Calculated properties

According to r2SCAN+rVV10, GaN (wurtzite), Y content 16.7% of cation sites ((0001) film, +2% biaxial strain, one Ga40Y8N48 SQS) (remark: this method missed its lab check) has an optical permittivity perpendicular to c of 5.90 and an optical permittivity along c of 5.89.
According to r2SCAN+rVV10, wurtzite-structure GaN containing 16.7 at.% zinc and 16.7 at.% hafnium relative to total cations ((0001) film, +2% biaxial strain, one Ga32Zn8Hf8N48 SQS) (remark: this method missed its lab check) has an optical permittivity perpendicular to c of 6.01 and an optical permittivity along c of 6.14.
According to r2SCAN, wurtzite AlN with Ca on 16.7% of the cation sites and Ti on 16.7% of the cation sites ((0001) film at +2% biaxial strain, one quasi-random Al32Ca8Ti8N48 cell) (remark: the same calculation in r2SCAN+rVV10 missed its lab check) has an optical permittivity perpendicular to c of 5.19 and an optical permittivity along c of 5.38.
At the PBEsol level, ZnO in the B4 (wurtzite) structure (at zero stress) (remark: the same calculation in r2SCAN+rVV10 missed its lab check) shows an optical permittivity perpendicular to c of 5.27 and an optical permittivity along c of 5.32.
According to r2SCAN, Sc-doped wurtzite AlN with Sc on 41.7% of cation sites, filling adjacent (0001) planes one after another (fully relaxed Al28Sc20N48 supercell) (remark: the same calculation in r2SCAN+rVV10 missed its lab check) has an optical permittivity perpendicular to c of 5.20 and an optical permittivity along c of 5.19.
According to PBEsol, Al0.67Sc0.33N (wurtzite), Y content 8.33% of cation sites ((0001) film, +3% biaxial strain, one Al28Sc16Y4N48 SQS) (remark: the same calculation in r2SCAN+rVV10 missed its lab check) has an optical permittivity perpendicular to c of 5.78 and an optical permittivity along c of 6.22.
At the LDA level, wurtzite-structure AlN containing 8.33 at.% calcium and 8.33 at.% zirconium relative to total cations ((0001) film, 0% biaxial strain, one Al40Ca4Zr4N48 SQS) (remark: the same calculation in r2SCAN+rVV10 missed its lab check) shows an optical permittivity perpendicular to c of 5.04 and an optical permittivity along c of 5.29.
At the r2SCAN+rVV10 level, wurtzite GaN with La on 16.7% of the cation sites (stress-free, one quasi-random Ga40La8N48 cell) (remark: this method missed its lab check) shows an optical permittivity perpendicular to c of 6.21 and an optical permittivity along c of 6.29.
According to LDA, wurtzite Al0.75Sc0.25N doped with Zr (6.25% of cation sites), charge-compensated by cation vacancies (2.08% of cation sites) ((0001) film, +3% biaxial strain, one Al32Sc12Zr3N48 SQS) (remark: the same calculation in r2SCAN+rVV10 missed its lab check) has an optical permittivity perpendicular to c of 5.53 and an optical permittivity along c of 6.02.
According to r2SCAN+rVV10, AlN (wurtzite), Sc content 25% of cation sites ((0001) film, +1% biaxial strain, one Al36Sc12N48 SQS) (remark: this method missed its lab check) has an optical permittivity perpendicular to c of 4.81 and an optical permittivity along c of 5.04.
At the r2SCAN+rVV10 level, wurtzite-structure AlN containing 8.33 at.% calcium and 8.33 at.% hafnium relative to total cations ((0001) film, +1% biaxial strain, one Al40Ca4Hf4N48 SQS) (remark: this method missed its lab check) shows an optical permittivity perpendicular to c of 4.62 and an optical permittivity along c of 4.84.
At the r2SCAN+rVV10 level, wurtzite AlN with Ga on 16.7% of the cation sites and Y on 16.7% of the cation sites (stress-free, one quasi-random Al32Ga8Y8N48 cell) (remark: this method missed its lab check) shows an optical permittivity perpendicular to c of 4.93 and an optical permittivity along c of 5.03.
According to r2SCAN, GaN (wurtzite), Lu content 8.33% of cation sites ((0001) film, -3% biaxial strain, one Ga44Lu4N48 SQS) (remark: the same calculation in r2SCAN+rVV10 missed its lab check) has an optical permittivity perpendicular to c of 5.35 and an optical permittivity along c of 5.71.
According to HSE06, wurtzite-structure GaN containing 16.7 at.% beryllium and 16.7 at.% titanium relative to total cations (zero external stress, random alloy modelled by one Ga32Be8Ti8N48 SQS) (remark: the same calculation in r2SCAN+rVV10 missed its lab check) has an optical permittivity perpendicular to c of 5.54 and an optical permittivity along c of 5.74.
At the PBEsol level, AlN (wurtzite), Y content 50% of cation sites (zero external stress, random alloy modelled by one Al24Y24N48 SQS) (remark: the same calculation in r2SCAN+rVV10 missed its lab check) shows an optical permittivity perpendicular to c of 6.03 and an optical permittivity along c of 6.20.
According to r2SCAN+rVV10, Al0.83Sc0.17N in the wurtzite structure with 4.17% of its cations and 4.17% of its nitrogen atoms removed to form compensating vacancies (zero external stress, random alloy modelled by one Al38Sc8N46 SQS) (remark: this method missed its lab check) has an optical permittivity perpendicular to c of 4.75 and an optical permittivity along c of 4.88.
According to r2SCAN+rVV10, wurtzite AlN doped with Zr (6.25% of cation sites), charge-compensated by cation vacancies (2.08% of cation sites) ((0001) film, -2% biaxial strain, one Al44Zr3N48 SQS) (remark: this method missed its lab check) has an optical permittivity perpendicular to c of 4.42 and an optical permittivity along c of 4.67.
According to PBEsol, wurtzite GaN with Mg on 25% of the cation sites and Ti on 25% of the cation sites (stress-free, one quasi-random Ga24Mg12Ti12N48 cell) (remark: the same calculation in r2SCAN+rVV10 missed its lab check) has an optical permittivity perpendicular to c of 6.40 and an optical permittivity along c of 6.67.
At the PBEsol level, wurtzite-structure GaN containing 4.17 at.% calcium and 2.08 at.% tantalum relative to total cations (zero external stress, random alloy modelled by one Ga45Ca2TaN48 SQS) (remark: the same calculation in r2SCAN+rVV10 missed its lab check) shows an optical permittivity perpendicular to c of 6.00 and an optical permittivity along c of 6.20.
According to PBEsol, wurtzite AlN with Yb on 8.33% of the cation sites (stress-free, one quasi-random Al44Yb4N48 cell) (remark: the same calculation in r2SCAN+rVV10 missed its lab check) has an optical permittivity perpendicular to c of 4.80 and an optical permittivity along c of 5.02.
At the LDA level, wurtzite-structure Al0.75Sc0.25N containing 4.17 at.% magnesium and 4.17 at.% zirconium relative to total cations (zero external stress, random alloy modelled by one Al32Sc12Zr2Mg2N48 SQS) (remark: the same calculation in r2SCAN+rVV10 missed its lab check) shows an optical permittivity perpendicular to c of 5.34 and an optical permittivity along c of 5.64.
According to r2SCAN+rVV10, wurtzite AlN with Mg on 16.7% of the cation sites and Ta on 8.33% of the cation sites ((0001) film at 0% biaxial strain, one quasi-random Al36Mg8Ta4N48 cell) (remark: this method missed its lab check) has an optical permittivity perpendicular to c of 4.57 and an optical permittivity along c of 4.82.
At the LDA level, wurtzite-structure Al0.75Sc0.25N containing 4.17 at.% magnesium and 4.17 at.% silicon relative to total cations (zero external stress, random alloy modelled by one Al32Sc12Si2Mg2N48 SQS) (remark: the same calculation in r2SCAN+rVV10 missed its lab check) shows an optical permittivity perpendicular to c of 5.15 and an optical permittivity along c of 5.42.
According to LDA, wurtzite Al0.67Sc0.33N with Mg on 4.17% of the cation sites and Ti on 4.17% of the cation sites (stress-free, one quasi-random Al28Sc16Ti2Mg2N48 cell) (remark: the same calculation in r2SCAN+rVV10 missed its lab check) has an optical permittivity perpendicular to c of 5.56 and an optical permittivity along c of 5.95.
At the r2SCAN level, lanthanum-doped wurtzite AlN, 16.7% of cation sites, column-ordered along the c direction (fully relaxed Al40La8N48 supercell) (remark: the same calculation in r2SCAN+rVV10 missed its lab check) shows an optical permittivity perpendicular to c of 5.10 and an optical permittivity along c of 5.05.
At the r2SCAN level, wurtzite GaN with Lu on 33.3% of the cation sites ((0001) film at +3% biaxial strain, one quasi-random Ga32Lu16N48 cell) (remark: the same calculation in r2SCAN+rVV10 missed its lab check) shows an optical permittivity perpendicular to c of 5.95 and an optical permittivity along c of 6.05.
At the PBEsol level, AlN (wurtzite), Sc content 25% of cation sites (zero external stress, random alloy modelled by one Al36Sc12N48 SQS) (remark: the same calculation in r2SCAN+rVV10 missed its lab check) shows an optical permittivity perpendicular to c of 5.20 and an optical permittivity along c of 5.48.
At the r2SCAN level, Al0.75Sc0.25N (wurtzite), Ga content 50% of cation sites (zero external stress, random alloy modelled by one Ga24Sc12Al12N48 SQS) (remark: the same calculation in r2SCAN+rVV10 missed its lab check) shows an optical permittivity perpendicular to c of 5.34 and an optical permittivity along c of 5.52.
According to r2SCAN, wurtzite GaN with Ca on 16.7% of the cation sites and Hf on 16.7% of the cation sites ((0001) film at -2% biaxial strain, one quasi-random Ga32Ca8Hf8N48 cell) (remark: the same calculation in r2SCAN+rVV10 missed its lab check) has an optical permittivity perpendicular to c of 5.71 and an optical permittivity along c of 5.89.
According to PBEsol, AlN (wurtzite), Er content 16.7% of cation sites (zero external stress, random alloy modelled by one Al40Er8N48 SQS) (remark: the same calculation in r2SCAN+rVV10 missed its lab check) has an optical permittivity perpendicular to c of 5.11 and an optical permittivity along c of 5.30.
At the LDA level, wurtzite Al0.75Sc0.25N with 4.17% of the anions replaced by P (zero external stress, random alloy modelled by one Al36Sc12P2N46 SQS) (remark: the same calculation in r2SCAN+rVV10 missed its lab check) shows an optical permittivity perpendicular to c of 5.44 and an optical permittivity along c of 5.76.
At the PBEsol level, wurtzite Al0.67Sc0.33N doped with Si (12.5% of cation sites), charge-compensated by cation vacancies (4.17% of cation sites) (zero external stress, random alloy modelled by one Al24Sc16Si6N48 SQS) (remark: the same calculation in r2SCAN+rVV10 missed its lab check) shows an optical permittivity perpendicular to c of 5.46 and an optical permittivity along c of 5.69.